DFT results

ZrSnGeSi3N8 (R3m) was studied in HSE06@PBE, where its calculated VBM–CBM gap equals 2.21 eV.
Within LDA, a lead-on-gallium substitution (PbGa) in Ga2S2Te (I41md, tetragonal) (1 in 12) is found to have a total magnetic moment per cell of 0.995 μ_B and a maximum spin magnetic moment on a single atom of 0.413 μ_B.